First-principles data

formula	space group	method	G [GPa]	Young's modulus [GPa]	Poisson ratio	volumetric mass density [g/cm^3]	B [GPa]	universal anisotropy index (5G_V/GR + KV/KR − 6)
Se2 Sn1 Te3 Y6	No. 12	r2SCAN+rVV10	38.7	97.9	0.26	6.02	69.3	1.8